Compound  Space group  Case  Theory  Remark  Result
Ag3PS4  I-42m, #121  -  PET-OMat-S (machine-learned potential)  -  lowest optical phonon at the zone centre (negative if imaginary) 25.89 cm⁻¹
C26H26S2  P-1, #2  2 GPa  r2SCAN+D3(BJ)  doubtful: two programs disagree under rVV10  hole mass (harmonic mean over directions) 1.378 m_e
AgIn4AlSe8  P-42m, #111  -  r2SCAN  -  volume 28.5 Å³ per atom
Sr6IrO  P-31m, #162  -  HSE06  -  volume 40.5 Å³ per atom
NbWAl6  C2/m, #12  -  revTPSS  -  density of states within about 0.2 eV of the Fermi level 0.426 states/eV per atom
HfTiNbSn  P4mm  +1.6% biaxial strain in the (001) plane  PBEsol+SOC  -  theoretical band gap 0.00 eV
CsMnFeO6  P-31m  -  HSE06  not the ground state  magnetic moment 0.55 μB per atom
Hf2N2Se  P6_3/mmc, #194  -  MS0  -  hole mass (harmonic mean over directions) 0.403 m_e
HfPo  Fm-3m, #225  -  r2SCAN+SOC  doubtful  mean Fermi velocity 4.833 10⁵ m/s
Nb3Al2  P4/mbm, #127  10 GPa  MS-PBEl  -  volume 16.2 Å³ per atom
C2H4S2  Pna2_1, #33  -  HSE06+D3  -  volume 14.5 Å³ per atom
Zr3Ir2RhAl3  P-62m  -  r2SCAN+SOC  -  formation energy -0.99 eV per atom
YIr2In  P6_3/mmc, #194  uniaxial strain ∥ [1-100]: +4.5%, transverse dimensions constant  r2SCAN  doubtful: the average over energy may be far from the value at the Fermi level itself, and can even change the other way  density of states within about 0.2 eV of the Fermi level 0.942 states/eV per atom
ZnCdTaN3  Cm, #8  -  r2SCAN  -  volume 14.0 Å³ per atom
Pb7Bi3O2  I4/mmm, #139  -  MACE-MPA-0 (machine-learned potential)  -  lowest optical phonon at the zone centre (negative if imaginary) -76.18 cm⁻¹
ordered SnAs0.5P0.5  Amm2, #38  -  BEEF-vdW  doubtful: it includes the strain energy of another functional's geometry  formation energy 0.00 eV per atom